Computed values

formula	case	functional	remark	result
amorphous In-Ga-Zn-O (In:Ga:Zn = 1:1:4)	O atom (neighbours Zn at 1.95 Å (which has 4 O), In at 2.11 Å (5 O), In at 2.18 Å (5 O), Zn at 2.21 Å (5 O); 2.82 Å from the defect) at an O vacancy (charge +2; the missing O was bonded to 1 In and 3 Zn; nearest metals Zn at 2.4 Å, Zn at 2.4 Å, Zn at 2.4 Å, In at 2.6 Å and Zn at 3.1 Å)	HSE06 on r2SCAN geometries	such values missed their lab check; a learned potential made the glass; includes a lasting rearrangement of the glass	nuclear quadrupole coupling constant C_Q of ¹⁷O -3.98 MHz; quadrupole asymmetry parameter η 0.34
amorphous In-Ga-Zn-O (In:Ga:Zn = 3:1:2)	O atom (bonded to 1 In, 1 Ga and 2 Zn at 1.86 to 2.42 Å), non-defective cell, melt-quench realization 5	HSE06 on r2SCAN geometries	such values missed their lab check; a learned potential made the glass	nuclear quadrupole coupling constant C_Q of ¹⁷O 3.94 MHz
a-InGaZnO4 model prepared by cooling at 3 K/ps	O atom (bonded to 2 Ga and 1 Zn at 1.81 to 1.95 Å), non-defective cell, melt-quench realization 1	LAK on r2SCAN geometries	such values missed their lab check; a learned potential made the glass	nuclear quadrupole coupling constant C_Q of ¹⁷O 4.42 MHz
amorphous In-Ga-Zn-O (In:Ga:Zn = 4:2:3)	O atom (bonded to 2 In and 2 Ga at 1.90 to 2.34 Å), non-defective cell, melt-quench realization 4	r2SCAN with semicore states	such values missed their lab check; a learned potential made the glass	nuclear quadrupole coupling constant C_Q of ¹⁷O 3.46 MHz
amorphous In-Ga-Zn-O (In:Ga:Zn = 2:2:1)	O atom (of a hydroxyl; neighbours Ga at 2.06 Å (which has 5 O), Zn at 2.09 Å (5 O), Zn at 2.10 Å (4 O); H at 0.992 Å; 0.99 Å from the defect) at interstitial H (charge -1; as a hydroxyl; nearest metals Zn at 2.5 Å, Ga at 2.5 Å, In at 2.8 Å, Zn at 2.8 Å and In at 3.0 Å)	LAK on r2SCAN geometries	such values missed their lab check; a learned potential made the glass; metals trap two of the electrons, and in HSE06 such forms are almost never as stable as charge +1	nuclear quadrupole coupling constant C_Q of ¹⁷O -4.67 MHz; quadrupole asymmetry parameter η 0.29
In2O3 (amorphous)	O atom (bonded to 4 In; 3.20 Å from the defect) at an O vacancy (charge 0; the missing O was bonded to 3 In; nearest metals In at 1.5 Å, In at 2.0 Å, In at 2.3 Å, In at 3.4 Å and In at 3.6 Å)	LAK on r2SCAN geometries	such values missed their lab check; a learned potential made the glass; it may ionize in a larger cell	nuclear quadrupole coupling constant C_Q of ¹⁷O 1.34 MHz
non-crystalline In-Ga oxide of metal composition In:Ga = 1:2	O atom (bonded to 1 In and 2 Ga; to 1 In and 3 Ga without the defect; 2.79 Å from the defect) at an O vacancy (charge 0; the missing O was bonded to 2 In and 2 Ga; nearest metals Ga at 1.8 Å, In at 1.8 Å, Ga at 2.2 Å, In at 2.8 Å and Ga at 3.5 Å)	LAK on r2SCAN geometries	such values missed their lab check; a learned potential made the glass; includes a lasting rearrangement of the glass	nuclear quadrupole coupling constant C_Q of ¹⁷O -2.39 MHz
amorphous In-Ga-Zn-O (In:Ga:Zn = 1:3:2)	O atom (bonded to 2 In, 1 Ga and 1 Zn; 3.92 Å from the defect) at an O vacancy holding one H (charge +1; as H on metal; the missing O was bonded to 1 In and 2 Ga; nearest metals Ga at 1.9 Å, Ga at 1.9 Å, In at 2.7 Å, Zn at 3.4 Å and In at 3.5 Å)	HSE06 on r2SCAN geometries	such values missed their lab check; a learned potential made the glass	nuclear quadrupole coupling constant C_Q of ¹⁷O -2.57 MHz
amorphous In-Ga-Zn-O (In:Ga:Zn = 5:1:3)	O atom (bonded to 3 In and 1 Zn; 3.74 Å from the defect) at interstitial H (charge +1; as a hydroxyl; nearest metals In at 2.5 Å, In at 2.7 Å, Zn at 2.8 Å, In at 2.9 Å and In at 3.0 Å)	LAK on r2SCAN geometries	such values missed their lab check; a learned potential made the glass	nuclear quadrupole coupling constant C_Q of ¹⁷O -1.72 MHz
amorphous In-Ga-Zn-O (In:Ga:Zn = 1:1:2)	O atom (bonded to 1 Ga and 2 Zn; 3.29 Å from the defect) at an O vacancy holding one H (charge +1; as H on metal; the missing O was bonded to 2 In and 2 Zn; nearest metals In at 1.9 Å, Zn at 2.5 Å, In at 2.6 Å, Zn at 3.0 Å and Zn at 3.4 Å)	r²SCAN	such values missed their lab check; a learned potential made the glass	nuclear quadrupole coupling constant C_Q of ¹⁷O 4.74 MHz; quadrupole asymmetry parameter η 0.63
amorphous In-Ga-Zn oxide (In:Ga:Zn = 1:2:1)	O atom (bonded to 1 In, 1 Ga and 1 Zn; 2.75 Å from the defect) at an O vacancy holding one H (charge +1; as H on metal; the missing O was bonded to 2 In and 1 Ga; nearest metals In at 2.0 Å, In at 2.1 Å, Ga at 3.0 Å, In at 3.3 Å and Zn at 3.3 Å)	HSE06 on r2SCAN geometries	such values missed their lab check; a learned potential made the glass	nuclear quadrupole coupling constant C_Q of ¹⁷O 5.51 MHz
amorphous In-Ga-Zn-O (In:Ga:Zn = 3:1:1)	O atom (bonded to 1 In, 1 Ga and 2 Zn; 2.60 Å from the defect) at an O vacancy holding two H (charge +2; as one H on metal and a hydroxyl; the missing O was bonded to 2 In and 2 Zn; nearest metals In at 2.0 Å, Zn at 2.2 Å, In at 2.4 Å, Zn at 2.7 Å and Zn at 3.1 Å)	LAK on r2SCAN geometries	such values missed their lab check; a learned potential made the glass	nuclear quadrupole coupling constant C_Q of ¹⁷O 2.61 MHz
non-crystalline In-Zn oxide of metal composition In:Zn = 1:3	O atom (bonded to 1 In and 3 Zn; 2.92 Å from the defect) at an O vacancy holding two H (charge 0; as two H on metals; the missing O was bonded to 3 In and 1 Zn; nearest metals In at 2.1 Å, Zn at 2.1 Å, In at 2.2 Å, In at 2.6 Å and Zn at 2.9 Å)	HSE06 on r2SCAN geometries	such values missed their lab check; a learned potential made the glass	nuclear quadrupole coupling constant C_Q of ¹⁷O 2.58 MHz
amorphous In-Ga-Zn oxide (In:Ga:Zn = 2:1:1)	O atom (bonded to 2 In and 1 Ga; to 2 In and 2 Ga without the defect; 3.26 Å from the defect) at an O vacancy (charge 0; the missing O was bonded to 1 In, 1 Ga and 1 Zn; nearest metals Zn at 1.5 Å, Ga at 1.7 Å, In at 2.1 Å, Ga at 2.9 Å and Zn at 3.5 Å)	HSE06 on r2SCAN geometries	such values missed their lab check; a learned potential made the glass	nuclear quadrupole coupling constant C_Q of ¹⁷O -4.19 MHz
amorphous In-Ga-Zn oxide (In:Ga:Zn = 1:4:1)	O atom (bonded to 2 Ga and 1 Zn; 2.82 Å from the defect) at interstitial H (charge +1; as a hydroxyl; nearest metals Ga at 2.3 Å, Zn at 2.5 Å, Ga at 2.5 Å, Ga at 2.5 Å and Zn at 2.8 Å)	LAK on r2SCAN geometries	such values missed their lab check; a learned potential made the glass	nuclear quadrupole coupling constant C_Q of ¹⁷O 4.31 MHz
amorphous Ga-Zn oxide (Ga:Zn = 2:1)	O atom (bonded to 3 Ga; 3.27 Å from the defect) at interstitial H (charge +1; as a hydroxyl; nearest metals Ga at 2.4 Å, Ga at 2.5 Å, Zn at 2.8 Å, Zn at 2.9 Å and Zn at 3.3 Å)	LAK on r2SCAN geometries	such values missed their lab check; a learned potential made the glass; includes a lasting rearrangement of the glass	nuclear quadrupole coupling constant C_Q of ¹⁷O 4.65 MHz